First-principles data

[r²SCAN] Sc4FeGa [P-1]: states at the Fermi level = 0.55 per eV per atom
[r²SCAN] Ba2AgBiO6 [Fm-3m]: electrons per atom (filled shells, Bi 6p) = 1.1, band centre from the Fermi level (filled shells, Bi 6p) = -4.64 eV, electrons per atom (filled shells, O 2p) = 5.1, band centre from the Fermi level (filled shells, O 2p) = -2.37 eV
[r2SCAN+rVV10] C11H9N5O6 [P-1]: nearest neighbours (H–N) = 1.01 Å, nearest neighbours (C–H) = 1.08 Å, nearest neighbours (O–N) = 1.22 Å, nearest neighbours (C–O) = 1.25 Å, nearest neighbours (C–N) = 1.31 Å, nearest neighbours (C–C) = 1.37 Å
[r²SCAN] LaAl2Ge2 [I4/mmm]: states at the Fermi level = 0.38 per eV per atom
[r²SCAN] CaPd2As [Pnma]: permittivity at 633 nm (ε1) = 3.8, permittivity at 633 nm (ε2) = 15
[r²SCAN] Pd3Au2Al [Cmmm] (remark: metallic, and in good metals electrons carry most of the heat): bulk over shear modulus = 4.07, longitudinal sound speed = 4.10 km/s, transverse sound speed = 1.76 km/s, mean sound speed = 1.99 km/s, Debye temperature = 238 K, minimum lattice thermal conductivity = 0.68 W/(m K)
[r²SCAN] Sc3FeGa3Ge2 [P-62m] (remark: metallic, and in good metals electrons carry most of the heat): bulk over shear modulus = 1.43, longitudinal sound speed = 5.66 km/s, transverse sound speed = 3.41 km/s, mean sound speed = 3.77 km/s, Debye temperature = 437 K, minimum lattice thermal conductivity = 1.1 W/(m K)
[r²SCAN] ordered Ta0.5Nb0.5W [P4/mmm]: interband ε2 (0.5 eV) = 32, interband ε2 (0.75 eV) = 25, interband ε2 (1 eV) = 23, interband ε2 (1.25 eV) = 22, interband ε2 (1.5 eV) = 23, interband ε2 (2 eV) = 16
[r²SCAN] ordered YPt2Ge1.5Si0.5 [P-4m2]: nearest neighbours (Pt–Ge) = 2.44 Å, nearest neighbours (Pt–Si) = 2.44 Å, nearest neighbours (Y–Ge) = 3.24 Å
[r2SCAN+rVV10] Sr4Bi2O [I4/mmm]: mean electron effective mass = 0.26 electron masses
[r2SCAN+rVV10] RbTlI2 [P4/mmm]: band centre from the valence band top (filled shells, I 5p) = -1.06 eV
[r²SCAN] LaAsO3 [R3m]: bulk modulus = 49 GPa